Simulation summary

hexagonal Zn4Mg6Sr (P-6m2)
functional: GGA-PBEsol
remark: doubtful
density of states within about 0.4 eV of the Fermi energy: 0.366 states/eV per atom

tetragonal Zn2PtTi5 (I4/mmm), (100)-oriented surface, film 9.5 angstroms in thickness
functional: r²SCAN
E_vac − E_F: 4.1 eV

V2W3C2N3 (P3m1), Mo substituting for W (site 3 of 3), 1 in 12
functional: r²SCAN
length of lattice vector a: 2.850 Å
cell parameter along the c axis: 13.76 Å
mean distance between the dopant and its 6 nearest neighbours: 2.173 Å
ΔV_atom/V_atom: -0.078 %

NaVF4 (P21/c)
functional: GGA-PBEsol
maximum spin magnetic moment on a single atom: 1.584 Bohr magnetons

orthorhombic ZnCaBaAs2 (Cmc21), (110)-oriented surface, film 4.2 angstroms in thickness
functional: HSE
E_vac − E_CBM: 1.8 eV

Ruddlesden-Popper barium orthostannate (I4/mmm), point defect Li_Sn, on 1 of 5 sublattice sites
functional: r²SCAN
cell spin magnetic moment: 3 Bohr magnetons
maximum spin magnetic moment on a single atom: 0.709 Bohr magnetons

orthorhombic Pd4Se (Fdd2)
functional: r²SCAN
V/N: 16 Å^3/atom

orthorhombic GaZn2La3 (Cmmm), (100)-oriented surface, film 7.8 angstroms in thickness
functional: r²SCAN
average nearest-neighbor distance: 3.168 Å
film thickness t from the outermost nuclear positions: 5.211 Å
shortest nearest-neighbor distance: 3.141 Å

AlP3, (10-11) film, about 10 Å thick, with Ge for the outermost Al
functional: DFT-LDA
density of states within about 0.2 eV of the Fermi energy: 0.272 states/eV per atom

rhombohedral Pt3CoSe6 (R-3)
functional: vdW-DF-C09
V/N: 20 Å^3/atom

4H-zinc sulfide (P63mc)
functional: LMBJ
calculated largest E_g near the Fermi energy: 3.807 eV
calculated ε(lowest unoccupied) − ε(highest occupied): 3.807 eV
experiment: band gap 3.85 eV (4H)

trigonal Mo2W2STe7 (P3m1), point defect Va_Te^0 (site 3 of 7), 36-atom simulation cell, with respect to the elemental phases
functional: r²SCAN
remark: doubtful: it includes the strain energy of another functional's geometry
E_form: 2.5 eV

tetragonal AgIrRu6 (P4/mmm), point defect Pd_Ag, on 1 of 4 sublattice sites
functional: GGA-PBEsol
ΔE_sub: -1.4 eV

tetragonal Co8Rh (I4/mmm)
functional: r²SCAN
V/N: 11 Å^3/atom

Sr4Mg3, (110) film, about 9 Å thick, with Zn for the outermost Mg
functional: r²SCAN
remark: doubtful
density of states within about 0.2 eV of the Fermi energy: 0.789 states/eV per atom

Sc3Ge4 (Cmcm), neutral Ge interstitial, 42-atom cell
functional: r²SCAN
density of states within about 0.4 eV of the Fermi energy: 0.340 states/eV per atom

orthorhombic Ag6La5Sr (Cmmm)
functional: MACE-MPA-0 (machine-learned potential)
min. optical phonon freq. at Γ (imag. as negative): 31.26 cm^-1

In2Ga2S3Se3 (C2), neutral In-on-Ga antisite, 30-atom cell, from the pure elements
functional: r²SCAN
E_form: -0.3 eV

tetragonal ordered Sr0.75Ca0.25S (P4/mmm), point defect N_S (next to 6 Sr), on 1 of 16 sublattice sites
functional: r²SCAN
cell spin magnetic moment: 1 Bohr magnetons
maximum spin magnetic moment on a single atom: 0.871 Bohr magnetons

trirutile-type Bi2MgO6, (001)-oriented surface, film 9.8 angstroms in thickness
functional: MVS
valence band maximum below the vacuum level: 7.1 eV

orthorhombic indium sulfide (Cmc21), free-standing 2D crystal, 1 layer thick
functional: HSEsol
valence band maximum below the vacuum level: 7.4 eV

pyrochlore calcium pyrotantalate, point defect Ag_Ca, on 1 of 8 sublattice sites
functional: DD-RSH-CAM
remark: doubtful
calculated largest E_g near the Fermi energy: 3.031 eV

trigonal Fe5Si (P-3m1)
functional: HSE
magnetic moment per atom: 2.2 Bohr magnetons per atom

Ta2Pt4Ni3 (C2/m), (001) surface, 22.6 Å film
functional: HISS
density of states within about 0.2 eV of the Fermi energy: 0.423 states/eV per atom